Simulation summary

## cubic V3 W5 (Im-3m), +1.5% biaxial strain in the (110) plane
HSE06 results
density of states within about 0.2 eV of the Fermi level: 0.517 states/eV per atom
energy relative to the unstrained cell: 5.629 meV/atom
mean in-plane stress, positive in tension: 3.968 GPa

## In2S (Cmcm)
r2SCAN+D4+SOC results
density of states within about 0.2 eV of the Fermi level: 0.199 states/eV per atom